Computed values

1. a-InGaZnO4, In atom (neighbours O at 2.10, 2.11, 2.15, 2.20 and 2.27 Å; nearest metal Zn at 3.03 Å; 4.53 Å from the defect) at an O vacancy (charge +1; the missing O was bonded to 2 Ga and 1 Zn; nearest metals Ga at 1.7 Å, Zn at 1.9 Å, In at 2.8 Å, Ga at 2.8 Å and In at 3.4 Å): r2SCAN meta-GGA (remark: not checked against measurements; a learned potential made the glass; this method's Ga and In couplings were 30 to 70% too small in two measured radicals; the isotropic part lacks core polarization; this form is never the stable one in HSE06) a_iso(¹¹⁵In) 125 MHz, ¹¹⁵In HFCC (smallest-magnitude principal component) 122 MHz, ¹¹⁵In hyperfine coupling tensor principal component (intermediate in magnitude) 123 MHz, A_max(¹¹⁵In) (hyperfine principal value of largest magnitude) 131 MHz
2. clean Si(001)-2×1, band of the Ge-H stretch of GeH bonded to three Si (one mode per cell) at the reacting site after the step PH3(g) → PH2* + H* (at the two atoms of one dimer (bare Si and bare Ge)), 2.4 nm² cell: rev-vdW-DF2 (remark: the product may have lower forms) average length of the stretching bonds 1.553 Å
3. alpha-aluminum oxide (R-3c), C at the Al position (CAl), charge +2, spin 1/2, about C1 symmetry, nucleus: Al with 6 O at 1.83 to 1.97 Å, 1.86 Å from the atom with the most spin: DD-PBE0 on HSE06 geometries ²⁷Al C_Q -2.05 MHz, ∫(ρ↑ − ρ↓) dV over the atom's Voronoi cell -0.009 electrons
4. gas-phase DEA reaction SnH(NH2) + e⁻ → Sn(NH2)⁻ + H: CCSD(T)//ωB97X-D3(BJ) (remark: not checked against measurements) 0 K thermochemical limit for the reaction 2.11 eV
5. amorphous multicomponent oxide with In, Ga and Zn cations in a mole ratio of 2:2:1, O atom (of a hydroxyl; neighbours Ga at 1.89 Å (which has 4 O), In at 2.17 Å (6 O); H at 0.994 Å; 0.99 Å from the defect) at interstitial H (charge +1; as a hydroxyl; nearest metals Ga at 2.4 Å, In at 2.5 Å, Ga at 2.7 Å, Ga at 2.8 Å and In at 3.2 Å): r2SCAN with half a core hole (remark: such values missed their lab check; a learned potential made the glass) O K-edge NEXAFS onset shift referenced to the same atom without the defect 1.42 eV, change in oxygen K-edge X-ray absorption centroid energy from that of the same atom without the defect 1.42 eV
6. rhombohedral germanium triphosphide (R-3m): r2SCAN + Boltzmann transport with electron-phonon scattering (remark: this method missed its lab check on Hall coefficients for a constant mean free path) ordinary Hall coefficient R_0 at 295 K in a weak field parallel to a (negative for electron-like carriers) -6.45 ×10⁻¹⁰ m³/C, low-field ordinary R_H (295 K, H ∥ c) -5.21 ×10⁻¹⁰ m³/C, orientationally averaged weak-field ordinary Hall coefficient at 295 K -6.04 ×10⁻¹⁰ m³/C, phonon-limited Hall mobility at 295 K from direction-averaged transport coefficients 29 cm2/V·s
7. substrate-free HfO2 film 5 cation layers thick, cut parallel to the (111) plane of the monoclinic P21/c crystal, pristine surfaces, ε_biaxial = -3%: r2SCAN+rVV10 (remark: not checked against measurements) vertical distance from cation layer 1 to cation layer 2, counted from the surface and averaged over the upper and lower faces 2.884 Å, vertical distance from cation layer 2 to cation layer 3, counted from the surface and averaged over the upper and lower faces 2.912 Å
8. the reaction cyclo[CCCH2CH2CCH(O)CH2CH2]* + O* → cyclo[CCCH2CH2CH(O)CCHCH2]* + OH* on Ir(211): harmonic transition-state theory on r2SCAN+rVV10//rev-vdW-DF2 (remark: the same calculation in rev-vdW-DF2 missed its lab check on barriers) log10 of the forward rate constant in site⁻¹ s⁻¹ at 200 °C and unit coverages -4.6, log10 of the forward rate constant in site⁻¹ s⁻¹ at 300 °C and unit coverages -1.5, log10 of the forward rate constant in site⁻¹ s⁻¹ at 400 °C and unit coverages 0.6, common logarithm of the rate constant of the back reaction in s⁻¹ per site, at 300 °C and unit coverages -4.6
9. amorphous SiO2 with 4.1 OH per nm², band of the bend of OH bonded to Si (mixed with the Si-O stretch of OH bonded to Si; motion of the slab's own bonds; the higher in wavenumber of 2 such; one mode per cell) at the reacting site before the step O-H* + SiHCl3 → O-SiHCl2* + HCl, 1.5 nm² cell: rev-vdW-DF2 (remark: not checked against measurements; one small patch, and a learned potential made the glass; less sure, as it couples to atoms that were held) infrared intensity I_⊥ (per cell, field perpendicular to the surface plane) 87 km/mol
10. the third transition state in the aqueous cleavage of the Si-H bond of Si(OH)F2-H by OH⁻, 3 further explicit waters, etchant at 1 mol/L, associative path; at this point: 2 H transfers: ωB97M-V/SMD//B3LYP-D4 intrinsic atomic orbital partial charge on the central silicon atom 2.03 e, IAO partial charge of the leaving hydrogen atom -0.40 e
11. polar orthorhombic (Pca21) HfO2 with Sc on 6.25% of the cation sites and Nb on 6.25% of the cation sites, stress-free, one quasi-random Hf28Sc2Nb2O64 cell, uniform polarization reversal through the tetragonal structure: r2SCAN+rVV10 (remark: this method missed its lab check; real films switch at far lower fields) forward-switching intrinsic E_c, from the steepest gradient of the energy–polarization path 18.4 MV/cm, homogeneous-switching coercive field from the path's steepest slope, backward 18.7 MV/cm
12. α-silicon nitride (P31c), Hf at the Si position (HfSi), at the 6c position, 4 × N at ⟨d⟩ = 1.74 Å: r2SCAN meta-GGA shortest Hf–N bond length, q = -3 2.06 Å, Δr(Hf) from the lattice site, q = -3 0.35 Å, shortest Hf–N bond length, q = -4 2.08 Å, Δr(Hf) from the lattice site, q = -4 0.55 Å
13. cubic magnesium oxide (Fm-3m), Zr at the Mg position (ZrMg), q = +2: r2SCAN meta-GGA mean QTAIM charge q(O) of 6 atoms 2.1 Å from the centre of the defect -1.56 e, mean QTAIM charge q(Mg) of 9 atoms 3.1 Å from the centre of the defect 1.67 e
14. amorphous multicomponent oxide with In, Ga and Zn cations in a mole ratio of 2:1:3, O atom (of a hydroxyl; neighbours Zn at 2.23 Å (which has 4 O), Zn at 2.28 Å (5 O), In at 2.35 Å (6 O), In at 2.44 Å (6 O); H at 0.974 Å; 0.97 Å from the defect) at interstitial H (charge -1; as a hydroxyl; nearest metals Zn at 2.5 Å, Zn at 2.6 Å, In at 2.7 Å, In at 2.9 Å and Zn at 2.9 Å): HSE06 on r2SCAN geometries (remark: such values missed their lab check; a learned potential made the glass; it may ionize in a larger cell; metals trap two of the electrons, and in HSE06 such forms are almost never as stable as charge +1) ¹⁷O quadrupolar coupling constant C_Q -6.64 MHz, quadrupolar asymmetry 0.22
15. gas-phase protolysis WH2Cp2 + N2H4 → WH2(NH2NH)Cp + CpH: ωB97M-V//ωB97X-D3(BJ) (remark: this method missed its lab check on activation energies) activation enthalpy at 298 K relative to the separated reactants on the singlet surface 155.2 kJ/mol
16. [Cu(C3H5O3)(H2O)4]+ (solvent: water), octahedral, doublet, ligand bound by 1 alcohol OH and 1 carboxyl O, protonated at coordinated alcohol O; ligand, in any protonation state: L-lactate: ωB97M-V/SMD//B3LYP-D4 with no outer waters HOMO level -10.281 eV, LUMO energy (may be a diffuse state) -0.750 eV, implicit solvation energy -417.2 kJ/mol, molecular dipole moment referenced to the center of mass 20.07 D